Q: What does TM give for a neutral vacancy on the Y sublattice in YScB₄ in P6/mmm (supercell of 24 atoms)?
A: The near-Fermi-level density of states (DOS, window half-width ≈ 0.4 eV) is 0.279 states/eV per atom.

Q: What does EV93 give for a 2D form of HfSSe?
A: The E_vac − E_CBM is 4.6 eV.

Q: What does DFT (r2SCAN) give for substitutional Au on the Cd site in stannite Cu₂CdSnTe₄ (on 1 of 4 sublattice sites)?
A: The a-axis lattice constant is 6.211 Å, the c is 12.40 Å, the average distance from the impurity site to the 4 nearest atoms is 2.731 Å and the change in cell volume per atom is -1.165 %.

Task: estimate the r2SCAN+rVV10 result for GeBi2Te4 in R-3m.
Answer: calculated widest DOS gap near the Fermi level EF 0.716 eV and calculated highest occupied to lowest unoccupied eigenvalue gap 0.716 eV
Measurements on it find a band gap of 0.2 eV (0 K).

Task: estimate the hybrid DFT (HSE06) result for the (110) face of Mn₂CoAl in P4mm (8.0 Å thick layer).
Answer: net spin moment 2.3 μB/atom

Task: estimate the HSE06+D3(BJ) result for a neutral vacancy on the Bi sublattice (site 1 of 2) in InBi₄Te₇ in P-3m1 (supercell of 36 atoms) (remark: doubtful: the average over energy may be far from the value at the Fermi level itself, and can even change the other way).
Answer: near-Fermi-level density of states (DOS, window half-width ≈ 0.4 eV) 0.117 states/eV per atom

Task: estimate the hybrid DFT (HSE06) result for KLi₂NiO₂ in I4/mmm.
Answer: largest single-site spin moment (m_max) 0.913 μB

Q: What does hybrid DFT (HSE06) give for the (110) face of LiCaCoH₆ in F-43m (9.4 Å thick layer)?
A: The calculated smallest direct gap is 4.401 eV.

Task: estimate the MACE-MPA-0 (machine-learned potential) result for Zn₃PbSe₄ in Pm-3m.
Answer: cell volume per atom 22 Å3/atom

Q: What does DFT (r2SCAN) give for the (001) surface of Co4InO8 in F-43m (12.2 Å film) (remark: doubtful: the run may have ended in a false, metastable or unconverged electronic or spin state)?
A: The near-Fermi-level density of states (DOS, window half-width ≈ 0.2 eV) is 0.582 states/eV per atom and the near-EF spin polarization is 1.25 %.

Q: What does LC-ωPBE give for ScSb₃Se₄Te₂ in Pm?
A: The calculated bandgap is 5.0 eV.

Task: estimate the DFT-PBEsol result for the (110) face of YAu₈Al₂ in C2/m (4.0 Å thick layer).
Answer: work function φ 4.7 eV

Task: estimate the BLYP result for the (001) face of RuPS in P2₁/c (8.1 Å thick layer) (remark: doubtful: it includes the strain energy of another functional's geometry).
Answer: γ_surf 0.6 J m-2

Task: estimate the DFT (r2SCAN) result for RbScO₂ in I-42d.
Answer: directionally averaged hole effective mass (harmonic mean) 2.019 m_0

Q: What does DFT (r2SCAN) give for Ta substituting for Ti in CaTi2O4 in Cmcm (1 in 12)?
A: The near-Fermi-level density of states (DOS, window half-width ≈ 0.4 eV) is 0.416 states/eV per atom.

Task: estimate the PBEsol+DMFT result for the (110) surface of YZrCo2 in P4/mmm (4.5 Å film).
Answer: largest lasting magnetic moment of any d shell in the paramagnetic regime 0.222 μB, largest instantaneous d-electron local moment 1.438 μB and effective mass enhancement 1.331

Q: What does PET-OMAD-S (machine-learned potential) give for the (110) face of HfZrAuAg in P4mm (4.9 Å thick layer)?
A: The γ_surf is 1.5 J m-2.

Q: What does BEEF-vdW give for NbCr₃C₄ in Pm-3m (remark: doubtful)?
A: The cell volume per atom is 10 Å3/atom.

Q: What does MACE-MPA-0 (machine-learned potential) give for ordered Zr₁.₅Ti₀.₅Ge in Fmm2?
A: The formation energy is -0.7 eV per atom.

Q: What does optPBE-vdW give for the (11-20) face of IrSb in P6₃/mmc (10.0 Å thick layer)?
A: The calculated bandgap is 0.0 eV.

Q: What does DFT-PBEsol give for Zr₃NiCu₂Al₃ in P-62m (remark: without LO-TO splitting)?
A: The highest optical phonon frequency at Γ is 355 cm⁻¹.

Q: What does DFT (r2SCAN) give for a (100)-oriented film of Cr₅Mn (roughly 13 Å in thickness, a {100} face of the cubic parent, outermost chromium substituted with molybdenum)?
A: The work function φ is 4.6 eV.

Q: What does DFT-PBEsol give for Mg₅Zr₄ in I4/mmm?
A: The incompressibility is 59 GPa.

Task: estimate the DFT-PBEsol result for the (001) face of perovskite YRuO₃ (7.7 Å thick layer) (remark: doubtful: the cells may be in different spin or electronic states, so their differences needn't come from the stated change).
Answer: work function φ 4.3 eV

Task: estimate the DFT-PBEsol result for Ba2NiN2 in I4/mmm.
Answer: calculated bandgap 0.0 eV

Task: estimate the N12 result for Ge substituting for Si in La2InSi2 in P4/mbm (1 in 12) (remark: doubtful: it includes the strain energy of another functional's geometry).
Answer: substitution energy -0.1 eV

Task: estimate the DFT (r2SCAN) result for the (110) face of Ti₂Ru₃Ni₂Al₃ in P4mm (4.3 Å thick layer).
Answer: work function φ 4.6 eV

Task: estimate the DFT (r2SCAN) result for substitutional Na on the Al site in cubic aluminum nitride in F-43m (on 1 of 27 sublattice sites).
Answer: substitution energy 7.3 eV

Task: estimate the DFT (LDA) result for the (001) surface of CrB-type SrGe in Cmcm (18.6 Å film).
Answer: work function φ 3.0 eV

Task: estimate the hybrid DFT (HSE06) result for Zn substituting for Nb in ilmenite-type LiNbO3 in R-3 (25% Zn).
Answer: calculated highest occupied to lowest unoccupied eigenvalue gap 1.874 eV, total magnetic moment per cell 3 μB and largest single-site spin moment (m_max) 0.898 μB

Q: What does r2SCAN+rVV10 give for the (110) face of Rh₈Co in I4/mmm (11.3 Å thick layer) (remark: not the ground state; doubtful: it includes the strain energy of another functional's geometry)?
A: The γ_surf is 2.9 J m-2.

Task: estimate the rVV10 result for substitutional Sb on the Pt site in ZrPtS₃Te in P3m1 (on 1 of 4 sublattice sites).
Answer: near-Fermi-level density of states (DOS, window half-width ≈ 0.4 eV) 0.333 states/eV per atom